First-principles data

formula & space group & case & method & remark & result \\
\hline
Sn2ZnK2Se6 & No. 130 & structure relaxed with r2SCAN+rVV10 & G0W0@r²SCAN & - & theoretical minimum direct band gap 3.12 eV \\
blue gold (In2Au) & - & - & PBE+D3 & - & C33 86.0 GPa; C44 21.4 GPa; C66 21.4 GPa \\
orthorhombic ScGdO3 & - & - & PBE0 & - & theoretical bandgap energy 6.98 eV \\
Al14Ca12O33 & No. 82 & - & PET-OMat, harmonic, on a structure that the potential relaxed and DFT didn't & without LO-TO splitting & highest-frequency Γ mode without LO–TO splitting 897 1/cm \\